{"compound": "titanium aluminum silicide (TiAl2Si)", "space_group": "Pmma", "method": "r2SCAN", "formation energy [eV per atom]": -0.30}
{"compound": "Cu3Au-type TaIr3", "method": "r2SCAN", "root-mean-square Fermi velocity [10⁵ m/s]": 7.97, "plasma frequency along a [eV]": 5.45, "plasma frequency along b [eV]": 5.45, "plasma frequency along c [eV]": 5.45}
{"compound": "iron antimonide (FeSb3)", "space_group": "Im-3", "method": "r2SCAN", "remark": "with spin-orbit coupling", "energy above competing phases [meV/atom]": 52}
{"compound": "Ti5Ta2Si2N10 (0001)", "space_group": "R-3m", "method": "r2SCAN", "work function [eV]": 4.73}
{"compound": "Tl2CuVSe4", "space_group": "Fddd", "method": "r2SCAN+rVV10", "computed band gap [eV]": 0.48}
{"compound": "Ac3MgIr intermetallic", "space_group": "Cmcm", "method": "r2SCAN+rVV10", "density [g/cm³]": 8.05, "energy above competing phases [meV/atom]": 68, "cohesive energy [eV/atom]": 4.53, "states at Fermi level [per eV per atom]": 0.88}
{"compound": "Zr3Te2", "space_group": "I4/mmm", "method": "r2SCAN", "magnetic moment [μB per atom]": 0.00}
{"compound": "Ba3CuAg intermetallic", "space_group": "C2/m", "system": "(20-1) facet", "method": "r2SCAN", "adsorption energy of whole NH3 in r2SCAN [eV]": -0.54}